Calculated properties

When Ga4GeSb2Se in I-4, no. 82 is calculated with r²SCAN, the magnetization M is 0.00 μ_B/atom.
When intermetallic LaIr2In7 in I4/mmm, no. 139 is calculated with r²SCAN, the magnetization M is 0.00 μ_B/atom.
We ran PBEsol on intermetallic YNiAl2 in Cmcm, no. 63 and found that its magnetization M is 0.00 μ_B/atom.
We ran r2SCAN+rVV10 on the terbium bismuth selenide TbBi3Se6 in P21/m, no. 11 (remark: 4f moments left out) and found that its magnetization M is 0.00 μ_B/atom.
We ran r2SCAN+rVV10 on Ti4CoN2 in Cmcm (remark: the magnetic order is undecided) and found that its magnetization M is 0.00 μ_B/atom.
When the cesium vanadium oxide CsV3O8 in P21/m, no. 11 is calculated with r²SCAN, the magnetization M is 0.00 μ_B/atom.
We ran r2SCAN+D4 on Sb2Te3 in C2/m, no. 12 and found that its magnetization M is 0.00 μ_B/atom.
When intermetallic Mn2Pt5Ga in Pbam, no. 55 is calculated with r²SCAN, the magnetization M is 0.00 μ_B/atom.
We ran r²SCAN on intermetallic MnNi4Zn3 in I4/mmm, no. 139 and found that its magnetization M is 0.60 μ_B/atom.
We ran r²SCAN on the barium silver germanide BaAg2Ge2 in I4/mmm, no. 139 and found that its magnetization M is 0.00 μ_B/atom.
We ran HSEsol on the magnesium telluride MgTe in Fm-3m, no. 225 and found that its magnetization M is 0.00 μ_B/atom.
When the praseodymium copper selenide PrCuSe2 in P21/c, no. 14 is calculated with r²SCAN (remark: 4f moments left out), the magnetization M is 0.00 μ_B/atom.
We ran r²SCAN on Sr3CoN3 in P63/m (remark: the magnetic order is undecided) and found that its magnetization M is 0.00 μ_B/atom.
When Sc3O4Br in Pmmn is calculated with r²SCAN, the magnetization M is 0.00 μ_B/atom.
We ran revTPSS on the scandium hafnium nitride ScHf2N3 in P-3m1, no. 164 and found that its magnetization M is 0.00 μ_B/atom.
When InSbTe3 in P21/m, no. 11 is calculated with r2SCAN+rVV10, the magnetization M is 0.00 μ_B/atom.